Sn4Cu6Si6P12S (I-43m, #217) / a learned potential, on slabs that it relaxed and DFT didn't / mean surface energy γ of the equilibrium morphology (slabs relaxed by ML force field, not by DFT): 1.08 J m-2 / fractional contribution of the dominant facet family to the Wulff surface area, using MLFF-relaxed rather than DFT-relaxed slabs: 40 % / Wulff shape flatness (MLIP-relaxed slabs, no DFT relaxation): 1 / elongation of the equilibrium crystal shape from slabs relaxed with a machine-learned potential rather than DFT: 1 / equilibrium morphology sphericity (slabs optimised by ML potential, not by DFT): 0.97
SnBeK2Se4 (I-42m, #121) / a learned potential, on slabs that it relaxed and DFT didn't / mean surface energy γ of the equilibrium morphology (slabs relaxed by ML force field, not by DFT): 0.39 J m-2 / fractional contribution of the dominant facet family to the Wulff surface area, using MLFF-relaxed rather than DFT-relaxed slabs: 51 % / Wulff shape flatness (MLIP-relaxed slabs, no DFT relaxation): 1 / elongation of the equilibrium crystal shape from slabs relaxed with a machine-learned potential rather than DFT: 1.85 / equilibrium morphology sphericity (slabs optimised by ML potential, not by DFT): 0.89
neodymium tantalate (I-4, #82) / a learned potential, on slabs that it relaxed and DFT didn't / mean surface energy γ of the equilibrium morphology (slabs relaxed by ML force field, not by DFT): 0.82 J m-2 / fractional contribution of the dominant facet family to the Wulff surface area, using MLFF-relaxed rather than DFT-relaxed slabs: 44 % / Wulff shape flatness (MLIP-relaxed slabs, no DFT relaxation): 1.27 / elongation of the equilibrium crystal shape from slabs relaxed with a machine-learned potential rather than DFT: 1 / equilibrium morphology sphericity (slabs optimised by ML potential, not by DFT): 0.90
Li2InRhF8 (P21212) / a learned potential, on slabs that it relaxed and DFT didn't / mean surface energy γ of the equilibrium morphology (slabs relaxed by ML force field, not by DFT): 0.73 J m-2 / fractional contribution of the dominant facet family to the Wulff surface area, using MLFF-relaxed rather than DFT-relaxed slabs: 27 % / Wulff shape flatness (MLIP-relaxed slabs, no DFT relaxation): 1.49 / elongation of the equilibrium crystal shape from slabs relaxed with a machine-learned potential rather than DFT: 1.19 / equilibrium morphology sphericity (slabs optimised by ML potential, not by DFT): 0.90
iron monoboride (Pnma, #62) / a learned potential, on slabs that it relaxed and DFT didn't / mean surface energy γ of the equilibrium morphology (slabs relaxed by ML force field, not by DFT): 2.84 J m-2 / fractional contribution of the dominant facet family to the Wulff surface area, using MLFF-relaxed rather than DFT-relaxed slabs: 29 % / Wulff shape flatness (MLIP-relaxed slabs, no DFT relaxation): 1.1 / elongation of the equilibrium crystal shape from slabs relaxed with a machine-learned potential rather than DFT: 1.05 / equilibrium morphology sphericity (slabs optimised by ML potential, not by DFT): 0.95
CoFeLi4N2 (P-3m1, #164) / a learned potential, on slabs that it relaxed and DFT didn't / mean surface energy γ of the equilibrium morphology (slabs relaxed by ML force field, not by DFT): 0.71 J m-2 / fractional contribution of the dominant facet family to the Wulff surface area, using MLFF-relaxed rather than DFT-relaxed slabs: 78 % / Wulff shape flatness (MLIP-relaxed slabs, no DFT relaxation): 1 / elongation of the equilibrium crystal shape from slabs relaxed with a machine-learned potential rather than DFT: 2.72 / equilibrium morphology sphericity (slabs optimised by ML potential, not by DFT): 0.81
SnIn2ZnP4 (I-42m, #121) / a learned potential, on slabs that it relaxed and DFT didn't / mean surface energy γ of the equilibrium morphology (slabs relaxed by ML force field, not by DFT): 0.96 J m-2 / fractional contribution of the dominant facet family to the Wulff surface area, using MLFF-relaxed rather than DFT-relaxed slabs: 43 % / Wulff shape flatness (MLIP-relaxed slabs, no DFT relaxation): 1 / elongation of the equilibrium crystal shape from slabs relaxed with a machine-learned potential rather than DFT: 1.03 / equilibrium morphology sphericity (slabs optimised by ML potential, not by DFT): 0.95
In12Sn5Te12 (I-43m) / a learned potential, on slabs that it relaxed and DFT didn't / mean surface energy γ of the equilibrium morphology (slabs relaxed by ML force field, not by DFT): 0.56 J m-2 / fractional contribution of the dominant facet family to the Wulff surface area, using MLFF-relaxed rather than DFT-relaxed slabs: 58 % / Wulff shape flatness (MLIP-relaxed slabs, no DFT relaxation): 1 / elongation of the equilibrium crystal shape from slabs relaxed with a machine-learned potential rather than DFT: 1 / equilibrium morphology sphericity (slabs optimised by ML potential, not by DFT): 0.98
Cu2Sr3F12 (Ia-3d, #230) / a learned potential, on slabs that it relaxed and DFT didn't / mean surface energy γ of the equilibrium morphology (slabs relaxed by ML force field, not by DFT): 0.46 J m-2 / fractional contribution of the dominant facet family to the Wulff surface area, using MLFF-relaxed rather than DFT-relaxed slabs: 84 % / Wulff shape flatness (MLIP-relaxed slabs, no DFT relaxation): 1 / elongation of the equilibrium crystal shape from slabs relaxed with a machine-learned potential rather than DFT: 1 / equilibrium morphology sphericity (slabs optimised by ML potential, not by DFT): 0.86
ε-bismuth oxide / a learned potential, on slabs that it relaxed and DFT didn't / mean surface energy γ of the equilibrium morphology (slabs relaxed by ML force field, not by DFT): 0.43 J m-2 / fractional contribution of the dominant facet family to the Wulff surface area, using MLFF-relaxed rather than DFT-relaxed slabs: 53 % / Wulff shape flatness (MLIP-relaxed slabs, no DFT relaxation): 1.8 / elongation of the equilibrium crystal shape from slabs relaxed with a machine-learned potential rather than DFT: 1.32 / equilibrium morphology sphericity (slabs optimised by ML potential, not by DFT): 0.83
zinc ferrite (Fd-3m, #227) / a learned potential, on slabs that it relaxed and DFT didn't / mean surface energy γ of the equilibrium morphology (slabs relaxed by ML force field, not by DFT): 1.52 J m-2 / fractional contribution of the dominant facet family to the Wulff surface area, using MLFF-relaxed rather than DFT-relaxed slabs: 61 % / Wulff shape flatness (MLIP-relaxed slabs, no DFT relaxation): 1 / elongation of the equilibrium crystal shape from slabs relaxed with a machine-learned potential rather than DFT: 1 / equilibrium morphology sphericity (slabs optimised by ML potential, not by DFT): 0.96
strontium pyrotantalate (Cmc21, #36) / a learned potential, on slabs that it relaxed and DFT didn't / mean surface energy γ of the equilibrium morphology (slabs relaxed by ML force field, not by DFT): 1.03 J m-2 / fractional contribution of the dominant facet family to the Wulff surface area, using MLFF-relaxed rather than DFT-relaxed slabs: 43 % / Wulff shape flatness (MLIP-relaxed slabs, no DFT relaxation): 1.9 / elongation of the equilibrium crystal shape from slabs relaxed with a machine-learned potential rather than DFT: 1.18 / equilibrium morphology sphericity (slabs optimised by ML potential, not by DFT): 0.84
GaGe3 (I-42d, #122), face: (0 0 1) / a learned potential, on slabs that it relaxed and DFT didn't / mean surface energy γ of the equilibrium morphology (slabs relaxed by ML force field, not by DFT): 0.68 J m-2 / fractional contribution of the dominant facet family to the Wulff surface area, using MLFF-relaxed rather than DFT-relaxed slabs: 86 % / Wulff shape flatness (MLIP-relaxed slabs, no DFT relaxation): 1.01 / elongation of the equilibrium crystal shape from slabs relaxed with a machine-learned potential rather than DFT: 1 / equilibrium morphology sphericity (slabs optimised by ML potential, not by DFT): 0.89 / {001} contribution to the surface area of the equilibrium crystal shape (ECS), from slabs optimized with an ML potential rather than DFT: 5 %
HfGeBi (P4/nmm, #129) / a learned potential, on slabs that it relaxed and DFT didn't / mean surface energy γ of the equilibrium morphology (slabs relaxed by ML force field, not by DFT): 1.14 J m-2 / fractional contribution of the dominant facet family to the Wulff surface area, using MLFF-relaxed rather than DFT-relaxed slabs: 24 % / Wulff shape flatness (MLIP-relaxed slabs, no DFT relaxation): 1.49 / elongation of the equilibrium crystal shape from slabs relaxed with a machine-learned potential rather than DFT: 1 / equilibrium morphology sphericity (slabs optimised by ML potential, not by DFT): 0.93
Ga6RbGe (R-3m, #166) / a learned potential, on slabs that it relaxed and DFT didn't / mean surface energy γ of the equilibrium morphology (slabs relaxed by ML force field, not by DFT): 0.43 J m-2 / fractional contribution of the dominant facet family to the Wulff surface area, using MLFF-relaxed rather than DFT-relaxed slabs: 35 % / Wulff shape flatness (MLIP-relaxed slabs, no DFT relaxation): 1.59 / elongation of the equilibrium crystal shape from slabs relaxed with a machine-learned potential rather than DFT: 1 / equilibrium morphology sphericity (slabs optimised by ML potential, not by DFT): 0.89
LiZr3Zn2N (Fd-3m) / a learned potential, on slabs that it relaxed and DFT didn't / mean surface energy γ of the equilibrium morphology (slabs relaxed by ML force field, not by DFT): 1.71 J m-2 / fractional contribution of the dominant facet family to the Wulff surface area, using MLFF-relaxed rather than DFT-relaxed slabs: 64 % / Wulff shape flatness (MLIP-relaxed slabs, no DFT relaxation): 1 / elongation of the equilibrium crystal shape from slabs relaxed with a machine-learned potential rather than DFT: 1 / equilibrium morphology sphericity (slabs optimised by ML potential, not by DFT): 0.94
Cu2BaO4 (P4/mnc, #128) / a learned potential, on slabs that it relaxed and DFT didn't / mean surface energy γ of the equilibrium morphology (slabs relaxed by ML force field, not by DFT): 0.67 J m-2 / fractional contribution of the dominant facet family to the Wulff surface area, using MLFF-relaxed rather than DFT-relaxed slabs: 80 % / Wulff shape flatness (MLIP-relaxed slabs, no DFT relaxation): 1 / elongation of the equilibrium crystal shape from slabs relaxed with a machine-learned potential rather than DFT: 2.69 / equilibrium morphology sphericity (slabs optimised by ML potential, not by DFT): 0.77
orthorhombic Ba2SiO4 (Pnma) / a learned potential, on slabs that it relaxed and DFT didn't / mean surface energy γ of the equilibrium morphology (slabs relaxed by ML force field, not by DFT): 0.91 J m-2 / fractional contribution of the dominant facet family to the Wulff surface area, using MLFF-relaxed rather than DFT-relaxed slabs: 24 % / Wulff shape flatness (MLIP-relaxed slabs, no DFT relaxation): 1.12 / elongation of the equilibrium crystal shape from slabs relaxed with a machine-learned potential rather than DFT: 1.01 / equilibrium morphology sphericity (slabs optimised by ML potential, not by DFT): 0.95
V2ScO4 (Fd-3m, #227) / a learned potential, on slabs that it relaxed and DFT didn't / mean surface energy γ of the equilibrium morphology (slabs relaxed by ML force field, not by DFT): 1.29 J m-2 / fractional contribution of the dominant facet family to the Wulff surface area, using MLFF-relaxed rather than DFT-relaxed slabs: 92 % / Wulff shape flatness (MLIP-relaxed slabs, no DFT relaxation): 1 / elongation of the equilibrium crystal shape from slabs relaxed with a machine-learned potential rather than DFT: 1 / equilibrium morphology sphericity (slabs optimised by ML potential, not by DFT): 0.84
BaFe10Ge5 (P4/m) / a learned potential, on slabs that it relaxed and DFT didn't / mean surface energy γ of the equilibrium morphology (slabs relaxed by ML force field, not by DFT): 1.56 J m-2 / fractional contribution of the dominant facet family to the Wulff surface area, using MLFF-relaxed rather than DFT-relaxed slabs: 30 % / Wulff shape flatness (MLIP-relaxed slabs, no DFT relaxation): 1 / elongation of the equilibrium crystal shape from slabs relaxed with a machine-learned potential rather than DFT: 1.09 / equilibrium morphology sphericity (slabs optimised by ML potential, not by DFT): 0.95
Be2B2O5 (C2/c, #15) / a learned potential, on slabs that it relaxed and DFT didn't / mean surface energy γ of the equilibrium morphology (slabs relaxed by ML force field, not by DFT): 0.65 J m-2 / fractional contribution of the dominant facet family to the Wulff surface area, using MLFF-relaxed rather than DFT-relaxed slabs: 53 % / Wulff shape flatness (MLIP-relaxed slabs, no DFT relaxation): 2.21 / elongation of the equilibrium crystal shape from slabs relaxed with a machine-learned potential rather than DFT: 1.21 / equilibrium morphology sphericity (slabs optimised by ML potential, not by DFT): 0.77
Bi2MgHo6 (P-62m, #189), face: (0 0 1) / a learned potential, on slabs that it relaxed and DFT didn't / mean surface energy γ of the equilibrium morphology (slabs relaxed by ML force field, not by DFT): 1.01 J m-2 / fractional contribution of the dominant facet family to the Wulff surface area, using MLFF-relaxed rather than DFT-relaxed slabs: 42 % / Wulff shape flatness (MLIP-relaxed slabs, no DFT relaxation): 1 / elongation of the equilibrium crystal shape from slabs relaxed with a machine-learned potential rather than DFT: 1 / equilibrium morphology sphericity (slabs optimised by ML potential, not by DFT): 0.96 / {001} contribution to the surface area of the equilibrium crystal shape (ECS), from slabs optimized with an ML potential rather than DFT: 7 %
rutile-type chromium dioxide, face: (0 0 1) / a learned potential, on slabs that it relaxed and DFT didn't / mean surface energy γ of the equilibrium morphology (slabs relaxed by ML force field, not by DFT): 1.18 J m-2 / fractional contribution of the dominant facet family to the Wulff surface area, using MLFF-relaxed rather than DFT-relaxed slabs: 43 % / Wulff shape flatness (MLIP-relaxed slabs, no DFT relaxation): 1 / elongation of the equilibrium crystal shape from slabs relaxed with a machine-learned potential rather than DFT: 1.17 / equilibrium morphology sphericity (slabs optimised by ML potential, not by DFT): 0.95 / {001} contribution to the surface area of the equilibrium crystal shape (ECS), from slabs optimized with an ML potential rather than DFT: 9 %
InHf2ScN (P4/mmm, #123), face: (0 0 1) / a learned potential, on slabs that it relaxed and DFT didn't / mean surface energy γ of the equilibrium morphology (slabs relaxed by ML force field, not by DFT): 1.89 J m-2 / fractional contribution of the dominant facet family to the Wulff surface area, using MLFF-relaxed rather than DFT-relaxed slabs: 32 % / Wulff shape flatness (MLIP-relaxed slabs, no DFT relaxation): 1.07 / elongation of the equilibrium crystal shape from slabs relaxed with a machine-learned potential rather than DFT: 1 / equilibrium morphology sphericity (slabs optimised by ML potential, not by DFT): 0.95 / {001} contribution to the surface area of the equilibrium crystal shape (ECS), from slabs optimized with an ML potential rather than DFT: 16 %